Crystal  Case  Functional  Remark  Result
bare Cu(100)  one impact of a neutral 25 eV Ar atom, incident along the normal, aimed at a point 0.1 Å from the highest Cu atom, on a line that passes 0.10 Å from Cu at the top and 1.69 Å from Cu 1.8 Å below the top, slab at 0 K  r2SCAN molecular dynamics  one trajectory, not a mean  kinetic energy of the atoms that stay (at the run's end, after 537 fs) 3.28 eV; gain in potential energy (at the run's end, after 537 fs) 5.31 eV; energy carried off by the damping that stands for the surrounding solid (at the run's end, after 537 fs) 13.64 eV
fluorinated monoclinic HfO2(-111), with 18.3 F per nm², after adding 3.1 HF per nm²  one impact of a neutral 25 eV Ar atom, incident along the surface normal, on a trajectory passing 1.60 Å from the F atom 2.5 Å below the top and 0.76 Å from the F atom 3.6 Å below the top, substrate at 0 K  r2SCAN molecular dynamics  the total energy wasn't well conserved; one trajectory, not a mean  kinetic energy of the atoms that stay (at the run's end, after 426 fs) 6.31 eV; gain in potential energy (at the run's end, after 426 fs) 6.08 eV; energy carried off by the damping that stands for the surrounding solid (at the run's end, after 426 fs) 11.67 eV
Si(111), with one H on each top Si atom, after 5.2 exchanges per nm² of H for F  one impact of a neutral 50 eV Ar atom, incident along the normal, on a line that passes 1.28 Å from F 1.6 Å above the top and 1.25 Å from Si 0.1 Å below the top, slab at 0 K  r2SCAN molecular dynamics  one trajectory, not a mean  kinetic energy of the atoms that stay (at the run's end, after 565 fs) 7.87 eV; gain in potential energy (at the run's end, after 565 fs) 19.06 eV; energy carried off by the damping that stands for the surrounding solid (at the run's end, after 565 fs) 23.06 eV
single WSe2 sheet  one impact of a neutral 25 eV H atom, incident along the normal, aimed at a point 0.1 Å from the highest W atom, on a line that passes 1.84 Å from Se at the top and 1.87 Å from Se at the top, slab at 0 K  r2SCAN molecular dynamics  one trajectory, not a mean  kinetic energy of the atoms that stay (at the run's end, after 76 fs) 0.30 eV; gain in potential energy (at the run's end, after 76 fs) 0.26 eV; energy carried off by the damping that stands for the surrounding solid (at the run's end, after 76 fs) 0.00 eV